Computed values

Compound, Space group, Functional, Result
Hf2Rh6H, #225, r2SCAN, formation energy per atom -0.75 eV per atom
Mn3FeGa2, #8, r2SCAN, Wulff-averaged surface energy 1.415 J/m²; flatness of the crystal's equilibrium form 1.01; elongation of the Wulff polyhedron 1.05; equilibrium morphology sphericity 0.91; E_form (5 nm NP) 0.027 eV per atom